Computed values

Task: estimate the r²SCAN result for Pd2InGe (palladium indium germanide) in P21/m.
Answer: ε1 at 633 nm -6.7 and absorptive part ε2 of the complex permittivity for 633 nm light 12

Task: estimate the r²SCAN result for SrPt2Si2 (strontium platinum silicide) in P4/nmm.
Answer: ε1 at 633 nm -9.2 and absorptive part ε2 of the complex permittivity for 633 nm light 13

Task: estimate the r²SCAN result for CrMnFe2 intermetallic in P4mm.
Answer: ε1 at 633 nm 1.1 and absorptive part ε2 of the complex permittivity for 633 nm light 25

Q: What does r²SCAN give for PdCu5Zn2 intermetallic in Pbam?
A: The ε1 at 633 nm is -14 and the absorptive part ε2 of the complex permittivity for 633 nm light is 11.

Q: What does r2SCAN+rVV10 give for BaSrZn3 intermetallic in Cmcm?
A: The ε1 at 633 nm is -11 and the absorptive part ε2 of the complex permittivity for 633 nm light is 8.8.

Q: What does r²SCAN give for RhIrZn4Ge2 (rhodium iridium zinc germanide) in P-6m2?
A: The ε1 at 633 nm is 7.0 and the absorptive part ε2 of the complex permittivity for 633 nm light is 13.

Q: What does r²SCAN give for La2IrAgAu in P4/nmm?
A: The ε1 at 633 nm is -5.9 and the absorptive part ε2 of the complex permittivity for 633 nm light is 18.

Q: What does r²SCAN give for Y3MgIn2 in P4/mmm?
A: The ε1 at 633 nm is -5.1 and the absorptive part ε2 of the complex permittivity for 633 nm light is 24.

Task: estimate the r²SCAN result for Y2PtAl8 in P4/mmm.
Answer: ε1 at 633 nm 4.6 and absorptive part ε2 of the complex permittivity for 633 nm light 24

Task: estimate the r²SCAN result for Sc4Pt2CuAu in R-3m.
Answer: ε1 at 633 nm -4.4 and absorptive part ε2 of the complex permittivity for 633 nm light 5.6

Q: What does r²SCAN give for Ca2Pt3Cu in P63/mmc?
A: The ε1 at 633 nm is -1.3 and the absorptive part ε2 of the complex permittivity for 633 nm light is 19.

Q: What does r²SCAN give for Ba2Pd6ZnIn intermetallic in R-3?
A: The ε1 at 633 nm is -1.6 and the absorptive part ε2 of the complex permittivity for 633 nm light is 13.